Calculated properties

r²SCAN run on cubic LiH (space group Fm-3m) finished: average high-frequency dielectric constant = 3.895 [experimental value: electronic permittivity = 3.6 (NaCl type, infrared reflectivity oscillator fit)]
SevenNet-0 (machine-learned potential) run on trigonal InSc5N6 (space group P-3m1), neutral In-on-Sc antisite (site 3 of 3), 36-atom simulation cell, with respect to the elemental phases finished: formation energy E_f = 4.2 eV